DFT results

When an O atom (neighbours Ga at 1.89 Å (which has 5 O), Ga at 1.96 Å (6 O), Ga at 1.98 Å (5 O), Ga at 2.04 Å (5 O)) in a-GaZnO (Ga:Zn = 5:1) (defect-free, quenched sample 8, 1 eV broadening, energy scale calibrated to ZnO's measured peak) is calculated with r2SCAN with half a core hole (remark: not checked against measurements; a learned potential made the glass), the peak cross-section of the O K-edge absorption (1st of 3 peaks) is 1.57 Mb, the peak cross-section of the O K-edge absorption (2nd of 3 peaks) is 1.03 Mb and the peak cross-section of the O K-edge absorption (3rd of 3 peaks) is 0.86 Mb.
When a single H-MoTe2 sheet lying on a polar single sheet of CuGaP2Se6 (√3×√3 on 1×1 cells, rotated by 30°, the polar layer strained to fit, the polar layer's dipole away from H-MoTe2, which lies on its side without the Cu) is calculated with optB86b-vdW (remark: not checked against measurements; the polarity is only the starting one, as the polar layer doesn't keep both), the valence band maximum relative to the vacuum above is -4.996 eV and the conduction band minimum relative to the vacuum above is -4.342 eV.
We ran transition-state theory with Eckart tunneling on ωB97M-V//ωB97X-D3(BJ) on the gas-phase ligand-exchange reaction GeH4 + Al(CH3)2Cl → GeH3Cl + AlH(CH3)2 (remark: not checked against measurements) and found that its log10 of the rate constant in cm³ molecule⁻¹ s⁻¹ (100 °C, high-pressure limit) is -28.2, its log10 of the rate constant in cm³ molecule⁻¹ s⁻¹ (200 °C, high-pressure limit) is -25.1, its log10 of the rate constant in cm³ molecule⁻¹ s⁻¹ (300 °C, high-pressure limit) is -23.0 and its log10 of the rate constant in cm³ molecule⁻¹ s⁻¹ (400 °C, high-pressure limit) is -21.4.
When Hf(Zr)–Ga(Zr) in monoclinic zirconia (space group #14) (charge 0, spin 1/2, about C1 symmetry, nucleus: O with 3 Zr at 2.05 to 2.21 Å, 2.72 Å from the atom with the most spin) is calculated with DD-PBE0 on HSE06 geometries (remark: a lower, rearranged state exists), the isotropic ¹⁷O hyperfine coupling a is -10.0 MHz, the axial ¹⁷O hyperfine coupling b (A∥ = a + 2b) is -9.21 MHz and the net spin on the atom (in its Voronoi cell) is 0.052 electrons.
When the aqueous cleavage of the Ge-Ge bond of Ge(GeH3)(OH)2-GeH3 (a cluster model of germanium) by water (2 further explicit waters, in pure water, direct path with no adduct) is calculated with ωB97M-V/C-PCM//B3LYP-D4 (remark: this method missed its lab check; in ωB97M-V/SMD it lies below a neighboring minimum, so is no barrier from that side), the Gibbs energy of the second transition state relative to the separated reactants (H transfer, 25 °C) is 127.3 kJ/mol.
We ran ωB97X-D3(BJ) on the product complex of the gas-phase ligand exchange Cu(iPr-amd) + BCl3 → CuCl + BCl2N(C(CH3)(NCH(CH3)2))(CH(CH3)2) (singlet; iPr-amd: N,N'-diisopropylacetamidinate) and found that its entropy at 298 K and 1 bar relative to the separated reactants is -174.1 J/(mol K), its Cu-Cl distance (additional bond between the two reactants) is 2.22 Å, its Cu-Cl Mayer bond order (additional bond between the two reactants) is 0.56 and its total Hirshfeld charge on the first reactant's atoms is 0.54 e.
When tetragonal (P4mm) PbZr0.5Ti0.5O3(001) sandwiched between short-circuited Cr(001) electrodes (16 cation planes thick, ending in (Zr,Ti)O2 below and PbO above, ordered alloy, bcc Cr strained to fit the film, abrupt single-domain model, polarized away from the top interface, planes counted from the interface that the polarization points away from) is calculated with r2SCAN+rVV10 (remark: not checked against measurements), the out-of-plane polar cation-anion offset in cation plane 7 is 0.48 Å, the out-of-plane polar cation-anion offset in cation plane 8 is 0.35 Å, the out-of-plane polar cation-anion offset in cation plane 9 is 0.48 Å, the out-of-plane polar cation-anion offset in cation plane 10 is 0.35 Å, the out-of-plane polar cation-anion offset in cation plane 11 is 0.47 Å and the out-of-plane polar cation-anion offset in cation plane 12 is 0.35 Å.
When an In atom (bonded to 6 O; 2.76 Å from the defect) at interstitial H (charge -1; as a hydroxyl; nearest metals In at 2.6 Å, Zn at 2.6 Å, Zn at 2.6 Å, In at 2.7 Å and In at 2.8 Å) in amorphous mixed oxide of indium, gallium and zinc in the atomic proportions 2:1:2 is calculated with DFT (r2SCAN) (remark: such values missed their lab check, which had only other elements; a learned potential made the glass; it may ionize in a larger cell; metals trap two of the electrons, and in HSE06 such forms are almost never as stable as charge +1), the quadrupole coupling C_Q of ¹¹⁵In is 201 MHz and the field-gradient asymmetry η is 0.16.
We ran r2SCAN-D4/SMD//B3LYP-D4 on the aqueous oxidation of the Ge-Ge bond of Ge(OH)F2-GeH3 (a cluster model of germanium) by H2O2 (3 further explicit waters, etchant at 1 mol/L, multistep oxidation) (remark: this method missed its lab check; the change with temperature is unreliable; B3LYP-D4 and ωB97M-V disagree, so the saddle may be misplaced; a lower path may exist; ωB97M-V's barriers for Ge and SiGe are far above those from measured etch rates) and found that its log10 of the Eyring rate per bond in s⁻¹ (80 °C, 1 mol/L of etchant) is 0.6.
We ran TASK on an O vacancy with 2 N in place of 2 O beside it near the interface of amorphous Al2O3 on monolayer MoS2 (1.5 Å into the amorphous Al2O3 from interface 1) (remark: one site in one model; includes a wider rearrangement of the stack; its depth differs with its charge; the same calculation in HSE06 missed its lab check) and found that its transition level above valence band of monolayer MoS2 (+3/+1) is 0.33 eV.
We ran r2SCAN on HSE06 geometries on Rh on Si's site in β-Si3N4 (space group P63/m) (charge 0, spin 1/2, about Cs symmetry, nucleus: N with 3 Si at 1.72 Å, 4.41 Å from the atom with the most spin) and found that its quadrupole coupling eQVzz/h of ¹⁴N is -2.09 MHz and its net spin on the atom (in its Voronoi cell) is 0.019 electrons.
We ran DFT (r2SCAN) on the N(O) defect in hexagonal lanthanum oxide (net spin 2 μB at charge +3 and 1 μB at charge +2) (remark: one charge is never the lowest (negative U); the host also self-traps holes; such energies were too low in their lab check) and found that its vertical photoionization energy (hole release from charge +3) is 2.06 eV.
When the acetic acid-assisted hydrolysis of the Si-N bond of Si(NHSiH3)2F-NHSiH3 (a cluster model of silicon nitride) in aqueous solution (3 further explicit waters, etchant at 1 mol/L, associative path) is calculated with r2SCAN-D4/SMD//B3LYP-D4 (remark: this method missed its lab check; in ωB97M-V/SMD it lies below a neighboring minimum, so is no barrier from that side), the Gibbs energy of the third transition state relative to the separated reactants (H transfer, 25 °C) is 12.7 kJ/mol.
When the reaction Rh(acac)(cod)* → Rh(cyclo[CH2CH2CHCHCH2CHCHCH])(acac)* + H* on Rh(211) precovered with 7.9 O per nm² (1.78 nm² cell, acac: acetylacetonate, cod: 1,5-cyclooctadiene) is calculated with rev-vdW-DF2 (remark: this method missed its lab check on clean surfaces' barriers; the surface itself rearranges; the barrier may be too high, as the path starts above the reactants' lowest state), the activation barrier from the adsorbed reactant is 1.16 eV.
We ran r2SCAN+rVV10//rev-vdW-DF2 on SiHCl2 adsorbed on Si-terminated C54-TiSi2(111) precovered with 3.9 (Cp) per nm² (1.82 nm² cell) (remark: the same calculation in rev-vdW-DF2 missed its lab check on clean surfaces; the layer has a lower arrangement that the search missed) and found that its formation energy (against HCl(g), SiH4(g) and H2(g)) is -1.41 eV.
When an ordered monolayer of the phosphonic acid C18H39O3P (R-PO(OH)2 → RPO3H* + ½ H2, R = octadecyl) on bare WC(0001), ending in W (4.55 molecules per nm², 1 per cell) is calculated with BEEF-vdW on rev-vdW-DF2 geometries (remark: not checked against measurements), the reaction energy per molecule (from the uncoated surface and the gas, negative if favourable) is -3.47 eV and the work function of the uncoated surface is 5.09 eV.
We ran rev-vdW-DF2 on the reaction Si3H8* → SiH3SiH2SiH2* + H* on Ni/Si-terminated NiSi(111) precovered with 0.6 iPr-dad per nm² (1.54 nm² cell, iPr-dad: 1,4-diisopropyl-1,4-diazabutadiene) (remark: this method missed its lab check on clean surfaces' barriers; getting through the layer probably has a higher barrier; no saddle, as the path falls straight to the products; the top lies below the separated reactants or products) and found that its energy of the proposed path's top above the separately adsorbed products is 1.22 eV and its energy of the proposed path's top relative to the gas-phase reactant is -0.70 eV.
We ran hybrid DFT (HSE06) on the Ta(i) defect in gallium arsenide (GaAs) (charge +1, spin 1, about C3v symmetry, nucleus: Ta with 4 Ga at 2.52 to 2.70 Å and 6 As at 2.83 to 2.89 Å, part of the defect and with the most spin) (remark: transition-metal guests' couplings missed their lab check; much of the isotropic part may be the PAW potential's error; the PAW potential made test molecules' isotropic parts too large; the orbital term is left out, and may be large; the isotropic part lacks core polarization; in a test radical the isotropic part was over 25% off the all-electron value) and found that its isotropic ¹⁸¹Ta hyperfine coupling a is -160 MHz.
When the reaction in water in which HF and H3O⁺ jointly split the Ge–N bond of a GeF3-NHGe(OH)3 cluster mimicking an oxidized germanium nitride surface (3 further explicit waters, etchant at 1 mol/L, its parts already together, an alternative to the lowest path found, associative path) is calculated with LC-ωPBE-D3(BJ)/SMD//B3LYP-D4 (remark: this method missed its lab check; rough, as a constrained structure stands in for a saddle), the Gibbs energy barrier at 25 °C (largest rise from the reactants or any minimum reached first) is 48.1 kJ/mol.
We ran optB88-vdW on rev-vdW-DF2 geometries on an ordered monolayer of the carboxylic acid C13H10O2 (R-COOH → RCOO* + ½ H2, R = biphenyl-4-yl) on bare RuAl(110) (remark: this kind of calculation missed its lab check; r2SCAN+rVV10's magnetism here may be an artefact) and found that its packing density with the lowest energy per molecule (out of 3.19 and 3.99) is 3.99 molecules/nm².
When the Pt(Mg) defect in MgZnO2 (space group #26) (an ordered alloy) is calculated with DD-RSH-CAM, the zero phonon line (hole capture at charge 0) is 3.38 eV, the relaxation energy (hole capture at charge 0) is 1.04 eV, the mean phonon energy (hole capture at charge 0) is 61 meV, the lower bound on the Huang Rhys factor (hole capture at charge 0) is 17.2, the classical barrier to nonradiative capture (hole capture at charge 0) is 1.30 eV and the emission peak if radiative (hole capture at charge 0) is 2.33 eV.
When Ni on Hf's site in HfSiO4 (space group I41/amd) (charge -2, spin 1, about C2v symmetry, nucleus: Hf with 8 O at 2.06 to 2.31 Å, 3.43 Å from the atom with the most spin, mean of 2 alike) is calculated with r2SCAN on HSE06 geometries (remark: hardly checked against measurements for such a metal; the isotropic part lacks core polarization), the isotropic ¹⁷⁷Hf hyperfine coupling a is -1.44 MHz and the axial ¹⁷⁷Hf hyperfine coupling b (A∥ = a + 2b) is 0.10 MHz.
We ran HSE06 ΔSCF on a Si atom (bonded to 2 O at 1.66 to 1.73 Å and 1 C at 1.99 Å; 2.7 Å from the defect's centre; 1.4 Å into the amorphous SiO2 from the interface) at interstitial C (charge -1; spin moment 1 μB; 0.9 Å into the 4H-SiC from the interface) in a stack of SiO2 on 4H-SiC(1-100) (remark: atoms' shifts narrowly missed their lab check; one small model of the interface; the mean of any spin-split line; includes a wider rearrangement of the stack; atoms move off their sites; the frozen core made Si's shifts 12% too large in test molecules; includes this model's interface dipole) and found that its core-level Si 2p binding-energy shift (relative to the mean line inside the 4H-SiC without the defect) is -1.47 eV.
We ran RPBE//r2SCAN+rVV10 on the reaction WF4* → WF3* + F* (further dissociation; following WF6 → WF5* + F* and then WF5* → WF4* + F*; the grafted W is bonded to five Co of the surface) on clean Co(0001) (0.84 nm² cell) (remark: not checked against measurements; a higher saddle may lie on the way) and found that its activation barrier is 1.06 eV and its reverse barrier is 0.11 eV.
When interstitial oxygen in amorphous indium gallium oxide (In:Ga = 1:2) (Fermi level at the conduction band minimum, against ½O2) is calculated with DFT (r2SCAN) (remark: a learned potential made the glass; not checked against measurements, and a related check on crystals missed), the standard deviation over sites of the formation energy (charge -2) is 0.28 eV.
We ran r2SCAN ΔSCF on r2SCAN+rVV10 geometries on a Cl atom (in Cl2OW; bonded to W, and to Si and Co of the surface) of reacted WOCl4 (split into Cl2OW (on Co and Si), Cl (on Si) and Cl (on Co and Si)) on (111)-oriented CoSi2 with a bare surface ending in the atomic planes Si, Co, Si (coverage 0.91 per nm²) (remark: its lab check passed, but had no case like this; other products may be lower) and found that its core-level Cl 2p3/2 binding energy (from the Fermi level, calibrated to one measured line) is 199.10 eV.
When an extra Fe atom in amorphous HfO2 (mean over cells' lowest sites) is calculated with r2SCAN+rVV10 on r2SCAN geometries (remark: not checked against measurements; a learned potential made the glass), the transition level above valence band (+3/+2) is 1.59 eV and the transition level above valence band (+2/+1) is 2.91 eV.
When an extra Ir atom in amorphous GeS2 (charge +1, mean over cells) is calculated with DFT (r2SCAN) (remark: a learned potential made the glass), the Bader charge of Ir (at the transition state of migration) is 0.12 e, the net spin moment (at the transition state of migration) is 0.0 μB, the distance from Ir to its nearest atom (at the transition state of migration) is 2.25 Å and the strain energy of the glass (at the transition state of migration) is 3.63 eV.
When the Te(O) defect in α-alumina (net spin 0 μB at charge +6 and 1 μB at charge +5) is calculated with DFT (r2SCAN) (remark: it has rearranged away from the named sites; the same atoms are lower as another defect; an unsure charge correction), the mass-weighted displacement ΔQ between the charge states (+6/+5) is 3.95 amu^½ Å and the largest displacement of an atom between the charge states (+6/+5) is 0.30 Å.
We ran r2SCAN+rVV10 on the band of the bend of OH bonded to Si (mixed with the antisymmetric Si-O stretch of OH bonded to Si; the 3rd highest in wavenumber of 3 such; one mode per cell) at the reacting site before the step O-H* + (O)2Hf(NEtMe)2* → (O)3Hf(NEtMe)* + HNEtMe (earlier: Hf(NEtMe)4 binds at O-H and loses NEtMe as HNEtMe, then the grafted group loses NEtMe as HNEtMe to another O-H) on SiO2 (amorphous, surface OH: 4.1 nm⁻²) (1.5 nm² cell) (remark: one small patch, and a learned potential made the glass) and found that its share of the named motion in the band is 53 %.
We ran DD-PBE0 on HSE06 geometries on Ti(Si)–Si(C) in 4H-silicon carbide (4H polytype, charge +3, spin 1/2, on the quasi-cubic site of C and the quasi-cubic site of Si, about Cs symmetry, nucleus: Si with 3 C at 1.87 to 1.91 Å, 2.65 Å from the atom with the most spin, mean of 2 alike) (remark: the ground state is unsure; the isotropic part lacks core polarization) and found that its isotropic ²⁹Si hyperfine coupling a is -41.6 MHz and its axial ²⁹Si hyperfine coupling b (A∥ = a + 2b) is -13.5 MHz.
We ran HSE06 on r2SCAN geometries on an O atom (bonded to 1 In, 1 Ga and 2 Zn; to 1 Ga and 2 Zn without the defect; 2.94 Å from the defect) at interstitial H (charge -1; as H on metal; nearest metals Zn at 1.6 Å, In at 2.0 Å, Zn at 2.4 Å, Zn at 2.6 Å and Zn at 3.2 Å) in amorphous In-Ga-Zn oxide (In:Ga:Zn = 5:1:6) (remark: such values missed their lab check; a learned potential made the glass; usually not the lowest form at this charge; includes a lasting rearrangement of the glass) and found that its quadrupole coupling C_Q of ¹⁷O is 2.40 MHz.